Computed values

crystal	symmetry	system	functional	remark	result
orthorhombic Sn₂Pb₂S₃Te	Amm2	-	HSE	-	calculated lowest direct bandgap 1.023 eV
delafossite silver indium oxide	R3̄m	uniaxially strained by -1.2% along [11̄00]	rMS-RPBEl	-	E_strained − E_unstrained 0.785 meV per atom; σ_uniaxial (tensile > 0) -1.658 GPa
tetragonal AlMn₄C	I422	-	SevenNet-l3i5 (machine-learned potential)	without LO-TO splitting	top zone-centre optical mode 514 cm^-1
rhombohedral Ga₃In₂P₄Sb	R3m	-1.6% biaxial strain parallel to (0001)	r²SCAN	-	E_strained − E_unstrained 6.063 meV per atom; half-trace of the in-plane stress tensor (compression negative) -2.582 GPa
trigonal Ag₂CaTe₂	P3̄m1	-	mBEEF	-	mean atomic volume 28 Å³/atom
orthorhombic InAu₄Lu	Cmmm	-	r²SCAN	-	E_f -0.6 eV/atom
LaBrClI	Pm	-	HSE	-	lattice constant a 7.726 Å; b-axis lattice constant 4.511 Å; unit cell dimension c 8.251 Å; density ρ 4.886 g/cm^3; average nearest-neighbor distance 3.084 Å; lattice parameter β (conventional cell) 115.7 degrees
CuAl2-type In₂Ag	-	-	r²SCAN	-	near-Fermi-level density of states (DOS, window half-width ≈ 0.2 eV) 0.380 states/eV per atom; free-carrier plasma energy averaged over all directions 8.160 eV; unscreened plasma energy in the basal plane 8.354 eV; c-axis Drude plasma frequency 7.757 eV; direction-averaged ρλ 9.588 10⁻¹⁶ Ω m²; (ρλ)_ab 9.193 10⁻¹⁶ Ω m²
MgCdC2N4	R-3m	2 + 2 superlattice	r²SCAN	-	density ρ 3.725 g/cm^3; average nearest-neighbor distance 1.494 Å; lattice constant a 3.402 Å; unit cell dimension c 57.82 Å; average bond length from Mg to its 6 closest atoms 2.247 Å; average bond length from Cd to its 6 closest atoms 2.340 Å
monoclinic Cd₂Mg₂Te₃S	Cm	-	GGA-PBEsol	-	polycrystalline longitudinal elastic wave velocity vl 3.610 km/s; transverse wave speed cT in a polycrystalline solid 1.728 km/s; elastic Debye temperature θD 184.6 K
trigonal AgKSiF₆	P312	-	HSE	-	calculated lowest direct bandgap 5.388 eV
monoclinic YNa₂AsO₄	P2/m	-	GGA-PBEsol	-	mean atomic volume 13 Å³/atom
monoclinic Ag₂BeI₃Br	Cm	-	GFN1-xTB (tight binding)	-	CBM effective mass 0.38 m0
monoclinic Si₃C	C2/m	+1.5% biaxial strain parallel to (001)	r2SCAN-L	-	near-Fermi-level density of states (DOS, window half-width ≈ 0.2 eV) 0.248 states/eV per atom
orthorhombic TaScB₂	Amm2	-	optB88-vdW	-	near-Fermi-level density of states (DOS, window half-width ≈ 0.2 eV) 0.460 states/eV per atom; mean carrier speed at the Fermi energy 4.085 10⁵ m/s
orthorhombic ZnTi₂N	Cmcm	-	GGA-PBEsol	-	mean atomic volume 12 Å³/atom
tetragonal WVO₅	P4/n	-	HSE06+D3(BJ)	-	c44 28.06 GPa; highest zone-center phonon frequency of the computed cell 1064 cm^-1; maximum local spin moment 0.757 Bohr magnetons; Poisson's ratio νH in the Hill approximation 0.091
orthorhombic Pd₂Co₃La	Cmmm	uniaxially strained by -2% along [010]	r²SCAN	-	near-Fermi-level density of states (DOS, window half-width ≈ 0.2 eV) 0.826 states/eV per atom; spin polarisation of the electronic states near the Fermi level -66.45 %; maximum local spin moment 1.942 Bohr magnetons; E_strained − E_unstrained 1.922 meV per atom; σ_uniaxial (tensile > 0) -2.023 GPa
tetragonal Au₂Zr₈InMg	I4/mmm	-	GGA-PBEsol	-	c33 130.8 GPa; c44 62.55 GPa; Poisson's ratio νH in the Hill approximation 0.343; polycrystalline longitudinal elastic wave velocity vl 4.206 km/s; transverse wave speed cT in a polycrystalline solid 2.058 km/s; elastic Debye temperature θD 248.7 K
hexagonal AuCaAs	P6₃mc	-	PET-OMAD-S (machine-learned potential)	-	G_Hill 31.66 GPa; aggregate Young's modulus Y (VRH) 80.18 GPa; c11 141.8 GPa; c12 67.91 GPa; c13 22.62 GPa; c33 64.83 GPa
GaVO4	C2/m	-	r²SCAN	-	calculated VBM–CBM gap 2.6 eV
tetragonal PbGa₄	I4/m	-	GGA-PBEsol	-	mean atomic volume 20 Å³/atom
tetragonal Cu₂BeI₄	I4̄2m	-	MACE-MPA-0 (machine-learned potential)	-	frequency of the lowest Γ-point optical mode (negative values denote imaginary frequencies) 46.06 cm^-1
tetragonal Al₂GaP₃	I4̄m2	uniaxial strain ∥ [001]: +2.4%, transverse dimensions constant	r²SCAN	-	E_strained − E_unstrained 4.873 meV per atom; σ_uniaxial (tensile > 0) 3.244 GPa
trigonal La₂H₂ClI₃	P3m1	-	rVV10	-	c13 10.93 GPa; c33 32.25 GPa; c44 8.44 GPa; Poisson's ratio νH in the Hill approximation 0.255
Zr2Pt2GaSb	I-42d	-	GGA-PBEsol	without LO-TO splitting	top zone-centre optical mode 236 cm^-1
tetragonal CuIr₂Ta	P4/mmm	-	DFT-LDA	-	E_f -0.4 eV/atom
rhombohedral Pb₂TeBr₂	R3̄m	-	DFT-LDA	-	B0 25 GPa
tetragonal Ni₂WTi₃	P4/mmm	lattice fixed to that of Ti₃WIr₂	HISS	-	calculated VBM–CBM gap 0.0 eV
cubic Ni₄PdCr	F4̄3m	lattice fixed to that of WPdNi₄	AM05	-	near-Fermi-level density of states (DOS, window half-width ≈ 0.2 eV) 2.002 states/eV per atom; spin polarisation of the electronic states near the Fermi level 52.99 %; maximum local spin moment 2.414 Bohr magnetons
orthorhombic B₄PN₃	Imm2	-	GFN1-xTB (tight binding)	-	harmonic average of the effective mass of holes over crystal directions 1.194 m0; highest zone-center phonon frequency of the computed cell 1217 cm^-1
tetragonal AlB₄N₅	I4̄m2	P = 5 GPa	r2SCAN+D3(BJ)-ATM	-	mean atomic volume 7 Å³/atom